Relaxed structures from a DFT study of Co on Al's site in YAl3N4 (Cm)

They can include metastable forms and reference structures, such as a clean host or a free molecule. Learned potentials proposed many of the starting structures, and made any amorphous part.

A periodic cell (Al26CoN36Y9, charge -2, atomic moments summing to 1.9 μB), relaxed in r2SCAN with forces of up to 0.19 eV/Å left:
72
Lattice="0 -9.8123 0 9.1326 0 5.0285 -8.6343 -4.9061 5.0669" pbc="T T T"
Y -0.035 -9.82 0.072
N 0.113 -4.915 1.318
N 0.144 -8.138 1.36
N 0.147 -1.688 1.359
Al 1.848 -8.155 2.133
Al 1.82 -4.913 2.07
Al 1.849 -1.67 2.133
Al -1.445 -8.119 2.322
Al -1.442 -1.712 2.321
Al -1.36 -4.915 2.447
N -1.84 -9.822 2.879
N 4.687 -8.18 3.393
N -1.254 -6.56 3.429
N 4.705 -4.917 3.43
N -1.252 -3.271 3.429
N 4.687 -1.652 3.392
N 1.2 -4.911 3.924
N 1.395 -8.037 3.953
N -4.638 -6.532 3.965
N -4.637 -3.295 3.965
N 1.395 -1.785 3.953
N 7.182 -0.008 3.964
N -4.523 -9.819 4.107
Al 6.284 -8.157 4.437
Al 0.388 -6.565 4.448
Al 0.389 -3.258 4.449
Al 6.284 -1.672 4.436
Al -5.462 -11.43 4.511
Al -5.464 -8.211 4.512
Al -5.545 -4.914 4.504
Al 6.306 -4.914 4.467
Co 0.766 -9.819 4.855
Y -2.427 -9.819 4.99
Y 3.135 -4.917 4.978
Y 3.265 -11.411 5.115
Y 3.264 -8.237 5.115
Y -2.716 -6.554 5.058
Y -2.715 -3.281 5.057
N -2.557 -11.442 6.388
N -2.557 -8.202 6.39
N 5.951 -8.034 6.363
N 3.304 -6.503 6.386
N -2.575 -4.916 6.406
N 3.304 -3.333 6.385
N 5.952 -1.795 6.363
N -5.823 -11.441 6.521
N 3.538 -9.824 6.54
N -5.822 -8.199 6.521
N 0.088 -6.547 6.55
N -5.844 -4.913 6.526
N 6.009 -4.915 6.496
N 0.086 -3.281 6.55
N 0.112 -9.819 6.804
Al 5.016 -6.509 7.096
Al 5.017 -3.322 7.096
Al -0.865 -11.452 7.18
Al 5.336 -9.82 7.23
Al -0.865 -8.188 7.18
Al -0.875 -4.915 7.168
Al -4.061 -11.44 7.483
Al 1.962 -9.823 7.534
Al -4.061 -8.205 7.484
Al 1.865 -6.542 7.525
Al -4.081 -4.916 7.502
Al 1.865 -3.29 7.523
N 2.068 -11.472 8.51
N 2.066 -8.175 8.51
N 1.956 -4.915 8.538
N -1.441 -11.457 9.017
N -1.44 -8.184 9.016
Y 0.517 -11.457 10.053
Y 0.517 -8.182 10.054

A periodic cell (Al26CoN36Y9, charge -3, atomic moments summing to 1.2 μB), relaxed in r2SCAN with forces of up to 0.25 eV/Å left:
72
Lattice="0 -9.8123 0 9.1326 0 5.0285 -8.6343 -4.9061 5.0669" pbc="T T T"
Y -0.047 -9.812 0.08
N 0.155 -8.108 1.326
N 0.115 -4.906 1.299
N 0.156 -1.701 1.327
Al 1.855 -8.137 2.109
Al 1.818 -4.907 2.06
Al 1.851 -1.671 2.114
Al -3.761 -9.813 2.238
Al -1.429 -8.101 2.302
Al -1.429 -1.71 2.301
Al -1.348 -4.905 2.44
N -1.812 -9.811 2.831
N 4.679 -8.172 3.388
N -1.253 -6.551 3.419
N 4.707 -4.91 3.436
N -1.254 -3.259 3.42
N 4.674 -1.643 3.388
N 1.401 -8.021 3.919
N 1.191 -4.905 3.916
N 1.391 -1.783 3.926
N 7.175 -9.815 3.961
N 7.184 -6.556 3.974
N -4.634 -6.522 3.958
N -4.635 -3.293 3.957
N 7.184 -3.262 3.972
N -4.427 -9.811 4.131
Al 6.272 -8.155 4.443
Al 0.389 -6.575 4.442
Al 0.389 -3.238 4.442
Al 6.269 -1.663 4.442
Al -5.428 -11.395 4.487
Al -5.431 -8.23 4.49
Al -5.545 -4.908 4.499
Al 6.307 -4.909 4.474
Co 0.827 -9.771 4.816
Y -2.169 -9.811 5.007
Y 3.119 -4.911 4.965
Y -2.724 -13.069 5.051
Y 3.242 -11.375 5.129
Y 3.253 -8.249 5.135
Y -2.72 -6.564 5.053
N -2.555 -11.433 6.385
N -2.557 -8.198 6.391
N 5.961 -8.014 6.365
N 3.309 -6.485 6.374
N -2.577 -4.91 6.39
N 3.306 -3.329 6.369
N 5.962 -1.802 6.364
N -5.811 -11.425 6.508
N -5.813 -8.201 6.511
N -5.84 -4.905 6.511
N 6.015 -4.906 6.501
N 3.602 -9.816 6.57
N 0.086 -6.536 6.561
N 0.085 -3.28 6.56
N 0.037 -9.819 6.873
Al 5.018 -6.498 7.09
Al 5.015 -3.314 7.087
Al -0.872 -11.457 7.202
Al -0.871 -8.176 7.199
Al -0.879 -4.909 7.164
Al 1.93 -9.812 7.434
Al -4.054 -11.425 7.472
Al -4.057 -8.205 7.475
Al 1.876 -6.536 7.515
Al -4.082 -4.907 7.494
Al 1.876 -3.278 7.514
N 2.094 -11.449 8.481
N 2.091 -8.178 8.484
N 1.953 -4.906 8.538
Y 0.539 -11.432 10.014
Y 0.537 -8.19 10.017

A periodic cell (Al26CoN36Y9, charge -3, atomic moments summing to 1.1 μB), relaxed in r2SCAN with forces of up to 0.16 eV/Å left:
72
Lattice="0 -9.8123 0 9.1326 0 5.0285 -8.6343 -4.9061 5.0669" pbc="T T T"
Y 0 -9.814 0.046
N 0.151 -8.079 1.253
N 0.124 -4.908 1.321
N 0.149 -1.736 1.253
Al 1.84 -8.173 2.065
Al 1.833 -4.907 2.07
Al 1.838 -1.64 2.064
Al -1.338 -8.136 2.37
Al -1.36 -4.905 2.439
Al -1.337 -1.672 2.371
N -1.322 -9.809 3.111
N 4.661 -8.184 3.433
N -1.265 -6.531 3.439
N 4.684 -4.907 3.45
N -1.266 -3.279 3.438
N 4.662 -1.631 3.432
Co 0.923 -9.802 3.941
N 1.333 -7.924 3.854
N 1.219 -4.902 3.942
N 1.324 -1.875 3.852
N 7.179 -9.813 4.003
N 7.098 -6.582 4.032
N -4.597 -6.531 3.956
N -4.599 -3.282 3.957
N 7.1 -3.232 4.032
N -4.456 -9.813 4.072
Al -5.428 -11.429 4.532
Al -5.427 -8.196 4.532
Al 6.25 -8.191 4.51
Al 0.367 -6.517 4.454
Al -5.5 -4.908 4.467
Al 6.27 -4.907 4.504
Al 0.366 -3.29 4.452
Al 6.25 -1.625 4.509
Y -2.366 -9.814 5.004
Y 3.138 -4.91 5.016
Y -2.711 -13.079 5.087
Y 3.114 -11.366 5.052
Y 3.117 -8.258 5.057
Y -2.709 -6.55 5.088
N -2.553 -11.431 6.416
N -2.552 -8.199 6.416
N 3.335 -6.533 6.37
N -5.784 -4.909 6.42
N -2.566 -4.908 6.435
N 3.332 -3.28 6.365
N -5.782 -11.431 6.512
N 3.428 -9.816 6.52
N -5.782 -8.196 6.514
N 5.994 -8.14 6.481
N 5.998 -4.905 6.509
N 5.995 -1.674 6.481
N 0.085 -13.078 6.596
N 0.086 -6.547 6.598
Al 5.037 -6.547 7.109
Al 5.035 -3.264 7.109
N 0.064 -9.816 7.201
Al 5.152 -9.813 7.199
Al -0.876 -4.907 7.208
Al -0.898 -11.437 7.27
Al -0.897 -8.192 7.27
Al -4.055 -11.436 7.513
Al -4.055 -8.191 7.513
Al 1.906 -6.546 7.529
Al -4.102 -4.907 7.509
Al 1.905 -3.267 7.526
Al 1.916 -9.815 7.595
N 2.127 -11.48 8.543
N 2.128 -8.148 8.543
N 2 -4.906 8.504
Y 0.49 -11.395 9.985
Y 0.492 -8.231 9.985

A periodic cell (Al26CoN36Y9, charge -2, net moment 2 μB), relaxed in HSE06:
72
Lattice="0 -9.8123 0 9.1326 0 5.0285 -8.6343 -4.9061 5.0669" pbc="T T T"
Y 0.009 -9.813 0.033
N 0.162 -8.112 1.287
N 0.133 -4.907 1.318
N 0.157 -1.7 1.286
Al 1.879 -8.109 2.046
Al 1.842 -4.903 2.069
Al 1.862 -1.695 2.062
Al -1.35 -8.155 2.385
Al -1.351 -4.908 2.439
Al -1.349 -1.66 2.387
N -1.336 -9.812 3.19
N 4.668 -8.19 3.44
N -1.251 -6.539 3.432
N -1.255 -3.278 3.433
N 4.67 -1.632 3.436
N 4.686 -4.909 3.454
N 1.368 -7.946 3.853
N 1.238 -4.904 3.938
N 1.36 -1.862 3.864
N -4.506 -9.812 4.045
Co 0.764 -9.791 4.045
N 7.195 -9.812 3.988
N 7.124 -6.576 4.018
N -4.599 -6.527 3.975
N -4.6 -3.283 3.974
N 7.127 -3.239 4.017
Al 0.381 -6.517 4.439
Al 0.379 -3.29 4.439
Al -5.448 -11.434 4.517
Al -5.449 -8.19 4.519
Al 6.267 -8.189 4.497
Al -5.51 -4.906 4.487
Al 6.281 -4.906 4.498
Al 6.268 -1.625 4.495
Y -2.484 -9.817 5.025
Y 3.152 -4.904 5.023
Y -2.696 -13.087 5.079
Y 3.153 -11.392 5.056
Y 3.159 -8.223 5.064
Y -2.692 -6.55 5.079
N -2.558 -11.444 6.412
N -2.555 -8.193 6.411
N 3.339 -6.528 6.375
N -2.573 -4.912 6.424
N 3.338 -3.275 6.371
N -5.776 -11.419 6.506
N 3.396 -9.811 6.487
N -5.78 -8.202 6.508
N 5.99 -8.146 6.48
N -5.82 -4.906 6.481
N 6.005 -4.905 6.51
N 5.991 -1.665 6.478
N 0.092 -6.547 6.568
N 0.091 -3.27 6.57
N 0.071 -9.819 7.071
Al 5.042 -6.538 7.121
Al 5.041 -3.269 7.119
Al -0.889 -11.435 7.243
Al 5.121 -9.812 7.182
Al -0.886 -8.198 7.242
Al -0.869 -4.908 7.185
Al -4.042 -11.441 7.523
Al -4.044 -8.191 7.518
Al 1.898 -6.546 7.525
Al -4.083 -4.91 7.516
Al 1.899 -3.27 7.523
Al 1.898 -9.816 7.586
N 2.094 -11.48 8.543
N 2.094 -8.149 8.542
N 2 -4.908 8.507
Y 0.489 -11.416 10.019
Y 0.491 -8.208 10.022

A periodic cell (Al26CoN36Y9, charge -4, net moment 2 μB), relaxed in HSE06:
72
Lattice="0 -9.8123 0 9.1326 0 5.0285 -8.6343 -4.9061 5.0669" pbc="T T T"
N 0.139 -4.943 1.133
N 0.147 -8.108 1.227
N 0.169 -1.613 1.21
Al 1.905 -4.83 1.842
Al 1.909 -8.125 1.967
Al 1.897 -1.574 1.993
Al -1.491 -1.635 2.133
Al -1.483 -8.148 2.181
Al -1.47 -4.872 2.154
N -1.817 -9.805 2.853
N -1.356 -3.258 3.043
N -1.337 -6.493 3.182
N 4.66 -1.666 3.364
N 4.59 -8.186 3.454
Al 0.432 -6.392 3.541
N 4.545 -4.885 3.459
N 1.204 -4.748 3.632
N 1.478 -7.779 3.724
N 1.482 -1.71 3.784
N -4.451 -6.54 4.016
N -4.444 -3.285 4.014
Al 0.294 -3.107 3.977
N -4.409 -9.806 4.09
N 6.971 -6.515 4.066
N 7.05 -3.34 4.076
N 6.961 -9.843 4.179
Al -5.328 -8.199 4.529
Al 6.152 -8.155 4.527
Al 6.133 -4.92 4.524
Al 6.189 -1.698 4.493
Al -5.302 -11.426 4.558
Al -5.342 -4.904 4.577
Y -2.313 -9.887 4.99
Y 2.936 -4.943 4.99
Y -2.432 -3.26 5.038
Y 3.075 -8.227 5.082
Y -2.51 -6.547 5.057
Y 3.261 -1.667 5.114
Co 0.484 -10.693 5.297
N -2.63 -11.476 6.44
N -2.497 -8.23 6.378
N -5.748 -8.135 6.439
N 5.865 -8.052 6.419
N 3.253 -6.535 6.391
N -2.503 -4.901 6.433
N 3.257 -3.377 6.408
N 5.822 -1.763 6.372
N -5.752 -11.399 6.453
N 3.469 -9.835 6.464
N -5.737 -4.864 6.507
N 5.873 -4.927 6.464
N 0.127 -9.882 7.088
Al 4.972 -6.519 7.115
Al 4.996 -3.324 7.137
Al 5.285 -9.806 7.219
Al -0.961 -11.555 7.323
N 0.066 -6.561 7.312
Al -0.904 -8.217 7.361
Al -4.109 -11.446 7.53
Al -4.049 -8.199 7.468
Al -4.034 -4.897 7.525
Al -0.939 -4.925 7.474
N 0.091 -13.142 7.679
Al 1.97 -13.126 7.733
Al 2.067 -9.854 7.65
Al 1.939 -6.552 7.688
N 2.274 -11.458 8.605
N 2.223 -8.212 8.589
N 2.231 -4.957 8.665
Y 0.461 -11.48 9.814
Y 0.506 -8.141 9.933
Y 0.46 -4.851 9.95

A periodic cell (Al26CoN36Y9, charge -3, net moment 1 μB), relaxed in HSE06 with forces of up to 0.12 eV/Å left:
72
Lattice="0 -9.8123 0 9.1326 0 5.0285 -8.6343 -4.9061 5.0669" pbc="T T T"
Y -0.033 -9.799 0.076
N 0.146 -8.1 1.331
N 0.107 -4.9 1.291
N 0.148 -1.682 1.336
Al 1.862 -8.072 2.103
Al 1.809 -4.883 2.06
Al 1.86 -1.647 2.116
Al -1.441 -8.101 2.301
Al -1.446 -1.699 2.304
Al -1.355 -4.9 2.437
N -1.842 -9.806 2.841
N 4.672 -8.181 3.405
N -1.266 -6.544 3.425
N 4.683 -4.907 3.443
N -1.277 -3.25 3.411
N 4.686 -1.651 3.386
N 1.523 -7.771 3.868
N 1.155 -4.816 3.912
N 1.453 -1.78 3.915
N 7.176 -9.822 3.983
N 7.175 -6.556 3.957
N -4.627 -6.527 3.966
N -4.619 -3.301 3.964
N 7.183 -3.269 3.965
N -4.468 -9.813 4.102
Al 6.265 -8.153 4.446
Al 0.389 -6.493 4.409
Al 0.366 -3.177 4.446
Al 6.277 -1.668 4.442
Al -5.432 -11.412 4.5
Al -5.44 -8.223 4.503
Al -5.539 -4.911 4.506
Al 6.293 -4.914 4.47
Y -2.314 -9.849 4.986
Y 3.079 -4.963 4.956
Y 3.297 -11.447 5.143
Y 3.208 -8.255 5.093
Y -2.718 -6.562 5.058
Y -2.71 -3.273 5.06
Co 0.68 -10.381 5.208
N -2.596 -11.446 6.392
N -2.558 -8.219 6.374
N 5.955 -8.02 6.366
N 3.307 -6.53 6.376
N -2.581 -4.922 6.399
N 3.303 -3.389 6.374
N 5.939 -1.805 6.36
N -5.808 -11.395 6.473
N 3.55 -9.839 6.534
N -5.817 -8.181 6.507
N -5.839 -4.887 6.513
N 6.013 -4.92 6.495
N 0.083 -6.545 6.57
N 0.068 -3.326 6.611
N 0.06 -9.802 6.918
Al 5.013 -6.511 7.089
Al 5.017 -3.342 7.096
Al -0.888 -11.472 7.168
Al 5.339 -9.808 7.236
Al -0.882 -8.177 7.198
Al -0.885 -4.93 7.186
Al -4.084 -11.432 7.484
Al 1.964 -9.857 7.518
Al -4.06 -8.207 7.474
Al 1.881 -6.558 7.528
Al -4.083 -4.912 7.501
Al 1.864 -3.307 7.517
N 2.093 -11.494 8.514
N 2.088 -8.194 8.512
N 1.963 -4.934 8.55
Y 0.516 -11.43 10.015
Y 0.525 -8.175 10.03

A periodic cell (Al26CoN36Y9, net moment 4 μB), relaxed in DD-RSH-CAM with forces of up to 0.16 eV/Å left:
72
Lattice="0 -9.8123 0 9.1326 0 5.0285 -8.6343 -4.9061 5.0669" pbc="T T T"
N 0.155 -8.167 1.324
N 0.15 -4.907 1.332
N 0.155 -1.647 1.325
Al 1.859 -8.164 2.066
Al 1.851 -4.905 2.08
Al 1.859 -1.647 2.066
Al -1.33 -8.166 2.428
Al -1.329 -4.909 2.442
Al -1.331 -1.652 2.428
N -1.234 -9.815 3.375
N 4.71 -8.177 3.43
N -1.215 -6.541 3.437
N 4.714 -4.908 3.431
N -1.214 -3.276 3.436
N 4.71 -1.64 3.43
N 1.294 -8.133 3.94
N 1.294 -1.675 3.94
N -4.61 -9.81 3.973
N -4.621 -6.536 3.968
N 1.289 -4.904 3.954
N -4.621 -3.273 3.968
Co 0.428 -9.811 4.436
Al -5.506 -11.446 4.479
Al -5.507 -8.176 4.478
Al 6.323 -8.174 4.453
Al 0.393 -6.524 4.465
Al -5.517 -4.905 4.473
Al 6.323 -4.905 4.453
Al 0.393 -3.286 4.464
Al 6.323 -1.636 4.452
Y 3.217 -11.444 5.041
Y -2.675 -9.814 5.039
Y 3.217 -8.183 5.041
Y 3.215 -4.907 5.038
Y -2.697 -6.547 5.056
Y -8.624 -4.907 5.063
Y -2.698 -3.268 5.056
N -2.558 -11.442 6.389
N 3.361 -9.814 6.38
N -2.558 -8.186 6.389
N 3.358 -6.541 6.376
N -2.566 -4.907 6.393
N 3.358 -3.274 6.376
N -5.807 -11.443 6.524
N -5.807 -8.179 6.523
N 6.02 -8.169 6.49
N 0.105 -6.539 6.519
N -5.817 -4.906 6.528
N 6.027 -4.906 6.498
N 0.105 -3.272 6.519
N 6.021 -1.643 6.49
N 0.117 -9.812 6.604
Al -0.859 -11.442 7.15
Al 5.069 -9.812 7.125
Al -0.859 -8.181 7.15
Al 5.06 -6.538 7.122
Al -0.864 -4.906 7.143
Al 5.06 -3.273 7.122
Al -4.031 -11.445 7.506
Al 1.89 -9.815 7.51
Al -4.032 -8.184 7.506
Al 1.891 -6.544 7.5
Al -4.036 -4.908 7.513
Al 1.891 -3.273 7.5
N 2.022 -11.454 8.492
N 2.021 -8.176 8.491
N 2.004 -4.908 8.486
N -1.426 -11.449 9.015
N -1.425 -8.172 9.016
N -1.421 -4.904 9.014
Y 0.51 -11.442 10.078
Y 0.511 -8.184 10.078

A periodic cell (Al26CoN36Y9, charge -1, net moment 3 μB), relaxed in DD-RSH-CAM with forces of up to 0.15 eV/Å left:
72
Lattice="0 -9.8123 0 9.1326 0 5.0285 -8.6343 -4.9061 5.0669" pbc="T T T"
N 0.152 -8.16 1.322
N 0.149 -4.908 1.319
N 0.151 -1.654 1.321
Al 1.862 -8.142 2.081
Al 1.853 -4.906 2.067
Al 1.861 -1.67 2.08
Al -1.349 -8.174 2.415
Al -1.323 -4.905 2.443
Al -1.35 -1.636 2.414
N -1.343 -9.811 3.316
N 4.711 -8.181 3.421
N -1.221 -6.542 3.426
N 4.703 -4.905 3.434
N -1.222 -3.268 3.424
N 4.711 -1.629 3.419
N 1.384 -8.037 3.905
N 1.273 -4.905 3.932
N 1.382 -1.772 3.905
N -4.608 -9.812 3.977
N 7.189 -6.551 3.971
N -4.604 -6.538 3.971
N -4.604 -3.274 3.971
N 7.189 -3.261 3.972
Al 0.416 -6.534 4.424
Al 0.416 -3.278 4.423
Al -5.499 -11.448 4.483
Co 0.412 -9.811 4.455
Al -5.499 -8.177 4.483
Al 6.313 -8.18 4.454
Al -5.503 -4.907 4.481
Al 6.31 -4.907 4.464
Al 6.312 -1.633 4.453
Y -2.662 -9.813 5.036
Y 3.225 -8.177 5.049
Y 3.184 -4.909 5.02
Y 3.226 -1.642 5.048
Y -2.682 -6.546 5.057
Y -8.612 -4.907 5.077
Y -2.681 -3.269 5.056
N -2.555 -11.444 6.393
N 3.344 -9.815 6.399
N -2.555 -8.183 6.394
N 3.357 -6.528 6.376
N -2.557 -4.907 6.392
N 3.355 -3.291 6.376
N -5.795 -11.434 6.502
N -5.796 -8.191 6.502
N 5.996 -8.163 6.47
N 0.105 -6.543 6.529
N -5.816 -4.906 6.515
N 6.027 -4.906 6.502
N 0.104 -3.27 6.528
N 5.994 -1.65 6.468
N 0.093 -9.812 6.747
Al 5.066 -9.812 7.134
Al 5.056 -6.535 7.12
Al -0.855 -4.907 7.148
Al 5.055 -3.279 7.119
Al -0.864 -11.432 7.177
Al -0.865 -8.194 7.178
Al -4.032 -11.447 7.503
Al 1.877 -9.813 7.529
Al -4.033 -8.177 7.503
Al 1.893 -6.54 7.499
Al -4.042 -4.905 7.498
Al 1.892 -3.272 7.5
N 2.031 -11.465 8.506
N 2.031 -8.159 8.506
N 2.014 -4.906 8.493
N -1.412 -4.906 9.024
Y 0.502 -11.447 10.071
Y 0.503 -8.181 10.072

A periodic cell (Al26CoN36Y9, charge -3, net moment 1 μB), relaxed in DD-RSH-CAM with forces of up to 0.17 eV/Å left:
72
Lattice="0 -9.8123 0 9.1326 0 5.0285 -8.6343 -4.9061 5.0669" pbc="T T T"
Y -0.026 -9.824 0.058
N 0.129 -8.136 1.318
N 0.116 -4.945 1.273
N 0.156 -1.681 1.348
Al 1.816 -4.929 2.045
Al 1.818 -8.157 2.125
Al 1.88 -1.694 2.099
Al -3.776 -9.806 2.217
Al -1.452 -8.116 2.298
Al -1.432 -1.696 2.33
Al -1.37 -4.945 2.398
N -1.869 -9.801 2.873
N -1.254 -3.326 3.335
N 4.644 -8.188 3.437
N -1.267 -6.564 3.413
N 4.695 -1.639 3.389
N 4.663 -4.893 3.462
N 1.33 -8.071 3.931
N 1.194 -4.924 3.896
N 1.492 -1.875 3.893
N 7.177 -9.814 3.982
N -4.615 -6.534 3.966
N 7.164 -6.541 3.954
N -4.57 -3.292 3.996
N 7.185 -3.277 3.972
N -4.516 -9.828 4.137
Al 0.374 -3.239 4.337
Al 6.257 -8.145 4.447
Al 0.381 -6.567 4.384
Al 6.282 -1.667 4.442
Al -5.441 -11.437 4.529
Al -5.452 -8.217 4.511
Al -5.51 -4.903 4.512
Al 6.28 -4.914 4.47
Co 0.713 -9.966 4.828
Y -2.433 -9.843 5.006
Y 3.098 -4.886 5
Y -2.615 -13.022 5.061
Y 3.3 -11.391 5.142
Y 3.192 -8.26 5.125
Y -2.705 -6.535 5.063
N -2.634 -11.418 6.448
N -2.546 -8.189 6.384
N 5.963 -8.008 6.364
N 3.285 -6.502 6.366
N -2.572 -4.877 6.393
N 3.314 -3.318 6.405
N 5.964 -1.798 6.364
N -5.838 -11.455 6.542
N -5.809 -8.207 6.498
N -5.834 -4.915 6.521
N 5.989 -4.923 6.487
N 0.081 -13.099 6.634
N 3.604 -9.799 6.58
N 0.081 -6.539 6.591
N 0.113 -9.796 6.872
Al 4.999 -6.514 7.083
Al 5.031 -3.316 7.11
Al -0.895 -11.426 7.155
Al -0.871 -8.181 7.208
Al -0.881 -4.9 7.187
Al -4.1 -11.441 7.523
Al 1.997 -9.82 7.538
Al -4.048 -8.199 7.488
Al 1.876 -6.535 7.537
Al -4.068 -4.898 7.502
Al 1.87 -3.283 7.535
N 2.1 -11.469 8.524
N 2.077 -8.165 8.527
N 1.992 -4.91 8.557
Y 0.501 -11.463 10
Y 0.519 -8.192 10.056

A periodic cell (Al26CoN36Y9, charge -4, net moment 2 μB), relaxed in DD-RSH-CAM with forces of up to 0.15 eV/Å left:
72
Lattice="0 -9.8123 0 9.1326 0 5.0285 -8.6343 -4.9061 5.0669" pbc="T T T"
N 0.141 -4.943 1.115
N 0.155 -8.161 1.228
N 0.152 -1.621 1.168
Al 1.909 -4.891 1.82
Al 1.894 -8.224 1.975
Al 1.858 -1.64 1.972
Al -1.458 -8.192 2.208
Al -1.443 -4.892 2.163
Al -1.441 -1.652 2.18
N -1.711 -9.828 2.973
N -1.324 -3.289 3.067
N -1.3 -6.531 3.171
N 4.611 -1.665 3.426
N 4.589 -8.173 3.462
N 4.56 -4.894 3.45
Al 0.456 -6.518 3.597
N 1.286 -4.911 3.587
N 1.394 -1.808 3.747
N 1.35 -8.054 3.78
N -4.439 -6.545 4.015
N -4.458 -3.285 4.009
Al 0.316 -3.294 4.036
N -4.443 -9.815 4.087
N 6.976 -6.492 4.082
N 7.023 -3.314 4.075
N 6.947 -9.834 4.15
Al -5.343 -8.192 4.525
Al 6.165 -8.154 4.526
Al 6.137 -4.904 4.529
Al 6.163 -1.675 4.524
Al -5.33 -11.448 4.553
Al -5.341 -4.914 4.579
Co 0.628 -9.929 4.802
Y -2.435 -9.848 5.029
Y 2.976 -4.899 5.015
Y -2.442 -3.285 5.043
Y 3.134 -11.442 5.098
Y 3.104 -8.223 5.11
Y -2.49 -6.513 5.058
N -2.562 -11.48 6.434
N -5.753 -8.173 6.429
N -2.526 -8.177 6.396
N 5.894 -8.084 6.441
N 3.265 -6.511 6.391
N 3.264 -3.319 6.418
N 5.876 -1.735 6.423
N -5.749 -11.467 6.47
N 3.483 -9.822 6.481
N -5.743 -4.918 6.52
N -2.552 -4.894 6.454
N 5.88 -4.919 6.471
N 0.124 -9.826 7.003
Al 4.992 -6.522 7.12
Al 5.004 -3.299 7.137
Al 5.251 -9.825 7.217
N 0.065 -6.53 7.327
Al -0.927 -11.498 7.361
Al -0.926 -8.175 7.367
Al -0.936 -4.872 7.43
Al -4.071 -11.456 7.526
Al -4.069 -8.182 7.494
Al 2.046 -9.823 7.634
Al -4.051 -4.911 7.553
N 0.098 -13.086 7.741
Al 1.974 -13.106 7.746
Al 1.941 -6.536 7.683
N 2.252 -11.425 8.604
N 2.22 -8.192 8.579
N 2.244 -4.943 8.655
Y 0.462 -11.514 9.848
Y 0.487 -8.157 9.915
Y 0.444 -4.869 9.901

A periodic cell (Al26CoN36Y9, charge -3, net moment 3 μB), relaxed in DD-RSH-CAM:
72
Lattice="0 -9.8123 0 9.1326 0 5.0285 -8.6343 -4.9061 5.0669" pbc="T T T"
N 0.16 -8.175 1.152
N 0.167 -4.905 1.176
N 0.159 -1.64 1.152
Al 1.992 -4.907 1.795
Al 1.909 -8.143 1.881
Al 1.915 -1.661 1.872
Al -1.406 -8.206 2.22
Al -1.486 -4.906 2.153
Al -1.41 -1.603 2.219
Al 4.551 -9.814 2.514
N -1.324 -6.524 3.116
N -1.32 -3.285 3.123
N -1.325 -9.811 3.17
N 4.592 -4.908 3.446
N 4.572 -8.17 3.491
N 4.572 -1.644 3.492
N 1.4 -4.896 3.585
Al 0.414 -3.375 3.641
N 1.342 -1.86 3.645
N 1.34 -7.926 3.655
Al 0.403 -6.415 3.669
Co 0.653 -9.812 3.867
N -4.407 -6.532 4.036
N -4.409 -3.28 4.035
N -4.401 -9.811 4.063
N 6.942 -9.812 4.181
N 6.945 -6.542 4.182
N 6.944 -3.274 4.182
Al -5.301 -11.451 4.538
Al -5.301 -8.173 4.54
Al 6.13 -8.179 4.598
Al -5.32 -4.907 4.564
Al 6.134 -4.908 4.561
Al 6.131 -1.635 4.597
Y 3.005 -11.404 5.069
Y -2.437 -9.817 5.058
Y 3.004 -8.226 5.067
Y -2.436 -6.514 5.076
Y 3.069 -4.912 5.055
Y -2.443 -3.308 5.074
N -5.688 -11.45 6.436
N -2.503 -11.471 6.438
N -5.688 -8.173 6.439
N -2.503 -8.164 6.44
N 3.281 -6.549 6.405
N 3.279 -3.273 6.4
N 3.366 -9.817 6.473
N 5.904 -8.169 6.531
N -5.749 -4.903 6.492
N -2.58 -4.91 6.489
N 5.85 -4.905 6.495
N 5.903 -1.646 6.531
Al 5.063 -9.812 7.189
Al 5.003 -6.554 7.158
Al 5 -3.259 7.157
N 0.067 -13.077 7.5
Al -4.031 -11.461 7.545
Al -0.963 -11.451 7.488
N 0.072 -9.816 7.485
Al -4.03 -8.166 7.547
Al -0.963 -8.18 7.488
N 0.069 -6.554 7.515
Al -0.972 -4.91 7.463
Al 1.968 -13.087 7.713
Al 1.989 -9.815 7.707
Al 1.97 -6.543 7.717
N 2.268 -11.454 8.626
N 2.269 -8.178 8.629
N 2.269 -4.907 8.625
Y 0.472 -11.45 9.869
Y 0.471 -8.173 9.867
Y 0.465 -4.906 9.863

A periodic cell (Al26CoN36Y9, charge +2, net moment 6 μB), relaxed in HSE06 with forces of up to 0.15 eV/Å left:
72
Lattice="0 -9.8123 0 9.1326 0 5.0285 -8.6343 -4.9061 5.0669" pbc="T T T"
Y -0.01 -9.79 0.023
N 0.151 -8.12 1.332
N 0.126 -4.883 1.286
N 0.152 -1.646 1.335
Al 1.863 -8.151 2.069
Al 1.817 -4.882 2.079
Al 1.865 -1.612 2.071
Al -1.353 -8.033 2.376
Al -1.345 -4.884 2.418
Al -1.354 -1.735 2.377
N -1.186 -9.79 3.217
N 4.666 -8.143 3.446
N -1.221 -6.498 3.442
N 4.692 -4.884 3.432
N -1.22 -3.27 3.442
N 4.667 -1.625 3.445
N 1.225 -11.419 3.933
N -4.7 -9.789 3.931
N 1.224 -8.154 3.931
N 7.202 -9.787 3.966
N -4.605 -6.48 3.982
N 1.28 -4.881 3.952
N -4.605 -3.285 3.982
Co 0.403 -9.786 4.411
Al 6.301 -8.143 4.431
Al 6.302 -4.881 4.44
Al 6.301 -1.621 4.431
Al 0.373 -6.487 4.482
Al -5.531 -4.883 4.484
Al 0.373 -3.276 4.482
Al -5.465 -11.532 4.612
Al -5.464 -8.046 4.61
Y 3.164 -11.425 5.05
Y -2.656 -9.79 4.955
Y 3.161 -8.156 5.05
Y 3.215 -4.884 5.04
Y -2.699 -6.477 5.061
Y -2.699 -3.293 5.061
N -2.659 -11.395 6.324
N -0.291 -9.788 6.284
N 3.521 -9.791 6.335
N -2.658 -8.187 6.324
N 3.35 -6.529 6.38
N -2.57 -4.885 6.445
N 3.35 -3.24 6.381
N 0.081 -13.044 6.518
N 6.066 -8.111 6.48
N 0.082 -6.532 6.517
N -5.842 -4.882 6.528
N 6.018 -4.883 6.485
N 6.066 -1.654 6.48
N -5.831 -11.431 6.554
N -5.831 -8.144 6.552
Al 5.228 -9.789 7.015
Al -0.959 -11.464 7.107
Al -0.957 -8.113 7.107
Al 5.053 -6.502 7.122
Al 5.053 -3.264 7.123
Al -0.861 -4.882 7.171
Al -4.076 -11.413 7.519
Al -4.075 -8.167 7.519
Al 1.891 -6.525 7.508
Al -4.064 -4.884 7.532
Al 1.891 -3.245 7.509
Al 2.698 -9.791 7.928
N 2.109 -11.446 8.537
N 2.109 -8.136 8.536
N 1.974 -4.885 8.496
N -1.442 -11.421 8.964
N -1.441 -8.152 8.966
Y 0.505 -11.423 10.023
Y 0.507 -8.154 10.024
